We ran B3LYP-D4/C-PCM on the first intermediate in the cleavage of the In–Sb bond of the InSb cluster model InCl2(H2O)-SbH2 by H3PO4 in aqueous solution (3 further explicit waters, etchant at 1 mol/L, a path on which the metal first binds the new group; at this point: with the bond whole and a new group other than water on the metal) and found that its internuclear distance of the scissile In–Sb bond to the leaving group is 2.778 Å.